We ran r2SCAN on Al_i in sapphire (Al2O3) (charge +1, C3 symmetry, atom: the defect's Al, with 6 O and 2 Al as neighbours) and found that its Einstein wavenumber ν̃_E in the stiffest direction with the remaining atoms held fixed is 598 cm-1, its middle principal Einstein frequency of the atom with the rest of the lattice held fixed is 316 cm-1 and its ν̃_E (softest axis, all other atoms fixed) is 315 cm-1.
When a gain peak (mostly the C-H stretch of CH3 bonded to N; the higher in wavenumber of 2 such) in the infrared difference spectrum (after less before, reacting groups only, field normal to the surface, 20 cm-1 line width) of the step SiMe3(NMe2) → SiMe3* + NMe2* on clean W(110) surface (cell area 1.1 nm²) is calculated with r2SCAN+rVV10 (remark: such values missed their lab check in r2SCAN+rVV10; the product may have lower forms), the vibrational frequency in the harmonic approximation is 2979 cm-1.
We ran HSE06 (partly with r2SCAN force constants) + T-matrix and Boltzmann transport on Bi on In's site in bixbyite In2O3 (space group Ia-3) (C2-symmetric In site, charge +2, no free-carrier scattering, 1e20 defects/cm³) (remark: the same calculation in r2SCAN missed its lab check on dopants that give free carriers; the defect's scattering is probably a little low) and found that its lattice thermal conductivity (T = 300 K, boundary mean free path Λb = 20 nm) is 3.53 W/mK, its lattice thermal conductivity (T = 300 K, boundary mean free path Λb = 100 nm) is 5.71 W/mK and its lattice thermal conductivity (T = 300 K, boundary mean free path Λb = 1000 nm) is 9.41 W/mK.
We ran DD-PBE0 on HSE06 geometries on Ga on Mg's site next to Ga on Mg's site in MgO (space group Fm-3m) (charge +1, spin 1/2, about C2v symmetry, nucleus: O with 5 Mg at 2.08 to 2.12 Å and 1 Ga at 2.16 Å, 2.16 Å from the atom with the most spin, mean of 2 alike) (remark: this charge is never the stable one) and found that its a_iso(¹⁷O) is -128 MHz, its uniaxial hyperfine constant b of the oxygen-17 nucleus (A∥ = a + 2b) is -11.2 MHz, its ¹⁷O quadrupolar coupling constant CQ is -1.18 MHz and its local spin population from Voronoi analysis is 0.078 electrons.
When an O atom (in O2; bonded to O, and to Pd of the surface) of reacted O3 (split into O2 (on Pd) and O (on Pd)) on clean Pd(111) surface (adsorbed at an areal density of 0.95/nm²) is calculated with PBEsol ΔSCF on r2SCAN+rVV10 geometries (remark: not checked against measurements; other products may be lower), the O 1s XPS BE shift (ref. O bonded to O in O3 gas, adsorbate-free surface WF added) is -5.52 eV.
When gaseous NbCl5(C2H4) (name: pentachloro(ethylene)niobium) is calculated with ωB97X-D3(BJ), the θ_max(Cl–Nb–Cl) is 169 °.
We ran harmonic transition-state theory on rev-vdW-DF2 on the reaction AlH(CH3)2* → Al(CH3)2* + H* on Al-terminated Al3Ti(110) precovered with 10.0 Cl per nm² (1.4 nm² cell) (remark: this method missed its lab check on clean surfaces' barriers; the layer has a lower arrangement that the search missed; the barrier may be far too high, as the path may not begin at the reactant's lowest pose; the saddle has no imaginary mode on a rigid slab; the surface itself rearranges; may include a further rebuilding of the surface; any barrier to entering the layer is left out) and found that its log10 of the probability of reaction per impinging gas molecule at 300 °C, provided the layer does not block it is 0.0.
We ran HSE06 on r2SCAN geometries on a Zn atom (bonded to 4 O; 3.33 Å from the defect) at an O vacancy (charge +2; the missing O was bonded to 4 Zn; nearest metals Zn at 1.9 Å, Zn at 2.0 Å, Zn at 2.3 Å, Zn at 2.4 Å and Ga at 2.9 Å) in amorphous Ga-Zn oxide (Ga:Zn = 1:5) (remark: such values missed their lab check; a learned potential made the glass; the sign means little, as η is near 1) and found that its ⁶⁷Zn quadrupolar coupling constant C_Q is -17.3 MHz.
We ran r2SCAN on a neutral Al vacancy in NbAl3 (space group I4/mmm) (remark: not checked against measurements) and found that its formation energy referenced to bulk Al is 2.42 eV.
When the Zr_Al–Zr_Al center in AlN (charge +1, spin 1/2, about Cs symmetry, nucleus: Al with 4 N at 1.86 to 1.90 Å, 3.15 Å from the atom with the most spin, mean of 2 alike) is calculated with r2SCAN on HSE06 geometries (remark: the isotropic part lacks core polarization), the isotropic hyperfine parameter a for ²⁷Al is 13.5 MHz and the ²⁷Al anisotropic hyperfine constant b (A∥ = a + 2b) is 0.77 MHz.
We ran HSE06 on the Mn_Ga–Sc_Ga center in GaN (charge +1, spin 3/2, about Cs symmetry, nucleus: Ga with 4 N at 1.92 to 1.97 Å, 3.24 Å from the atom with the most spin, mean of 2 alike) and found that its ⁶⁹Ga quadrupolar coupling constant CQ is 16.0 MHz, its EFG asymmetry (Vxx − Vyy)/Vzz is 0.63, its local spin population from Voronoi analysis is 0.011 electrons, its integrated s spin density inside the atomic PAW sphere is 0.003 electrons and its local p-channel spin population (PAW-sphere projection) is 0.007 electrons.
When W5Si3 (space group I4/mcm) (W5Si3 prototype, [001] tensile loading, all other stresses zero) is calculated with r2SCAN (remark: this method missed its lab check; in r2SCAN an instability sets in before the peak), the ideal tensile strength (first maximum of the true stress) is 32.2 GPa and the normalised ideal strength σid/E is 0.085.
When Se_C in diamond (C) (net magnetization 1 μB (q = -1), 0 μB (q = -2), metastable geometry for q = -1) is calculated with HSE06 (remark: such barriers missed their lab check, and real ones can be far lower), the classical barrier to electron trapping by the defect in charge state -1, from configuration-coordinate curves is 0.09 eV and the Marcus electron-capture barrier, q = -1 is 0.05 eV.
We ran binary-encounter-Bethe (BEB) theory on G0W0 levels//ωB97X-D3(BJ) on gaseous ZnEt(tBu) (name: (tert-butyl)(ethyl)zinc) (remark: not checked against measurements) and found that its Maxwellian electron-impact ionization rate coefficient at Te = 2 eV is 6.2e-16 m³/s, its Maxwellian electron-impact ionization rate coefficient at Te = 3 eV is 4.6e-15 m³/s, its Maxwellian electron-impact ionization rate coefficient at Te = 5 eV is 2.9e-14 m³/s and its Maxwellian electron-impact ionization rate coefficient at Te = 10 eV is 1.5e-13 m³/s.
When a C atom (in C2H5Zn; bonded to 2 H, C and Zn) of reacted ZnEt2 (split into C2H5Zn (on Cu and O) and C2H5O (with O from the slab, with no bond to the surface)) on clean Cu2O(111) slab (adsorbed at an areal density of 0.81/nm²) is calculated with HSE06 ΔSCF on r2SCAN+rVV10 geometries (remark: not checked against measurements; another termination may be more stable; the surface is metastable, as it has a lower form; includes a rearrangement of the slab; other products may be lower), the C 1s CLS relative to C bonded to 2 H, C and Zn in gas-phase DEZ is -0.12 eV.
When the N_O–N_O center in rutile SnO2 (space group P4_2/mnm) (charge +2, spin 1, about C1 symmetry, nucleus: N with 1 N at 1.28 Å and 2 Sn at 2.12 to 2.34 Å, part of the defect and with the most spin) is calculated with HSE06, the smallest-magnitude principal value of the ¹⁴N hyperfine tensor is -6.84 MHz, the intermediate-magnitude principal value of the ¹⁴N hyperfine tensor is 17.7 MHz, the largest-magnitude principal value of the ¹⁴N hyperfine tensor is 41.0 MHz and the core-polarization contribution to the ¹⁴N isotropic hyperfine coupling constant is -23.3 MHz.
We ran r2SCAN on the recoil ejection of H from the surface of H-passivated Si(110) (initially one H per top-layer Si) with HCl added at a coverage of 0.8 nm⁻² (outermost H atom with 1 H-Si bond to the surface, recoil along the outward surface normal, 1.25 nm² cell, 0 K) (remark: on a coarse k-mesh that may miss the band edges) and found that its calculated initial band gap of the slab (before the kick) is 2.14 eV.
When Si on As's site next to interstitial Li in zinc-blende GaAs (space group F-43m) (charge 0, C3v symmetry) is calculated with RPBE at r2SCAN's lattice, the Li–Si bond length at the defect (64-site supercell, single k-point) is 2.469 Å and the mean Si–Ga distance over 4 neighbors of the defect Si atom in a 64-site cell with one k-point is 2.397 Å.
When Mn grain-boundary diffusion in the Σ = 11 (332)[1-10] symmetric tilt GB of FCC Cu is calculated with RPBE (remark: the same calculation in r2SCAN missed its lab check), the segregation energy referenced to the solute's lowest-energy site in bulk Cu (negative values favor segregation) is -0.15 eV.
We ran optB88-vdW//rev-vdW-DF2 on SiH2Cl2 adsorbed on Ru/Si-terminated CsCl-type RuSi(110) precovered with 3.1 PF3 per nm² (surface cell area 0.97 nm²) (remark: the same calculation in rev-vdW-DF2 missed its lab check on clean surfaces; it may split as it lands; an adsorbed state may be short-lived) and found that its ΔE_ads relative to the clean surface (positive = weaker adsorption) is 0.38 eV.
We ran r2SCAN+rVV10 with HSE06 band edges on Ni_Zn in MgZnSe2 (space group P-4m2) (atomically ordered alloy) (remark: less sure for a partly filled d or f shell; the host's gap may be too narrow; this method missed its lab check) and found that its (0/1+) charge transition level above the VBM is 0.42 eV, its (0/1+) charge transition level below the CBM is 2.52 eV, its (1-/0) charge transition level above the VBM is 2.29 eV and its (1-/0) charge transition level below the CBM is 0.65 eV.
We ran r2SCAN+rVV10//rev-vdW-DF2 on Ru(EtCp)2 adsorbed on Al-terminated RuAl(100) precovered with 6.2 CH3 per nm² (surface cell area 1.61 nm²) (remark: the same calculation in rev-vdW-DF2 missed its lab check on clean surfaces; it binds differently on the clean surface) and found that its ΔE_ads relative to the clean surface (positive = weaker adsorption) is -0.18 eV.
When SiC (space group F-43m) (pulled along [100] under a steady isostatic pressure of 8 GPa, otherwise free to deform, stress and strain zeroed after pressurization) is calculated with r2SCAN, the dilatation at 30% applied strain in tension is 23.2 %, the dilatation at 32.5% applied strain in tension is 26.1 %, the dilatation at 35% applied strain in tension is 27.9 %, the dilatation at 37.5% applied strain in tension is 29.6 % and the dilatation at 40% applied strain in tension is 30.1 %.
We ran G0W0@ωB97X-D3(BJ)//ωB97X-D3(BJ) on gaseous Bi(NH2) (name: amidobismuth) (remark: not checked against measurements) and found that its EB of occupied level 1 (numbered from the HOMO, degenerate levels grouped) is 7.5 eV, its EB of occupied level 2 (numbered from the HOMO, degenerate levels grouped) is 8.2 eV, its EB of occupied level 3 (numbered from the HOMO, degenerate levels grouped) is 9.5 eV, its EB of occupied level 4 (numbered from the HOMO, degenerate levels grouped) is 10.2 eV, its EB of occupied level 5 (numbered from the HOMO, degenerate levels grouped) is 11.7 eV and its EB of occupied level 6 (numbered from the HOMO, degenerate levels grouped) is 12.3 eV.